Calculated properties

* mercury gallium bromide (Hg5Ga2Br8) (No. 2): r2SCAN+rVV10 mass density 6.58 g/cm³, E_compound − E_competing phases 0 meV/atom, atomisation energy per atom 2.08 eV per atom
* Fr2CsTe2 (R-3m): r2SCAN+rVV10 mass density 5.36 g/cm³, E_compound − E_competing phases 35 meV/atom
* rock-salt CuCl: r2SCAN+rVV10 mass density 5.12 g/cm³, atomisation energy per atom 3.17 eV per atom [measured: CuCl (F-43m): cohesive energy 144.4 kcal/mol (298 K); CuCl (nantokite, F-43m): density 4.14 g/cm³ (measured specific gravity)]
* LiNdTeS (No. 166): DFT-r2SCAN mass density 4.93 g/cm³, E_compound − E_competing phases 56 meV/atom
* intermetallic Nb3Mn8Al (No. 156): DFT-r2SCAN mass density 7.35 g/cm³, E_compound − E_competing phases 24 meV/atom, atomisation energy per atom 4.13 eV per atom, density of states at the Fermi level 0.69 per eV per atom
* Na2CoO3 (C2/m): DFT-r2SCAN mass density 4.23 g/cm³, E_compound − E_competing phases 7 meV/atom, atomisation energy per atom 4.03 eV per atom
* rhodium fluoride (RhF7) (No. 42): DFT-r2SCAN mass density 3.35 g/cm³, E_compound − E_competing phases 192 meV/atom, atomisation energy per atom 2.51 eV per atom
* thorium vanadium oxide (ThV2O7) (No. 194): r2SCAN+U mass density 3.22 g/cm³, E_compound − E_competing phases 20 meV/atom [measured: ThV2O7 (α): density 4.6 g/cm³]
* iron telluride (FeTe) (No. 131): DFT-r2SCAN mass density 5.23 g/cm³, atomisation energy per atom 3.12 eV per atom, density of states at the Fermi level 0.301 per eV per atom [measured: FeTe (P4/nmm): cohesive energy 650 kJ/mol, or 3.37 eV per atom (heats of formation); FeTe (tetragonal, P4/nmm): density 6.8 g/cm³ (298 K)]
* cesium copper chloride (Cs3CuCl5) (No. 15): r2SCAN+rVV10 mass density 3.90 g/cm³, E_compound − E_competing phases 51 meV/atom, atomisation energy per atom 3.26 eV per atom
* NaMn3O6 (P21/m): r2SCAN+U mass density 4.04 g/cm³, E_compound − E_competing phases 61 meV/atom
* holmium sulfide (Ho2S3) (No. 167): DFT-r2SCAN mass density 5.69 g/cm³, E_compound − E_competing phases 18 meV/atom [measured: Ho2S3 (monoclinic, P21/m): density 5.92 g/cm³]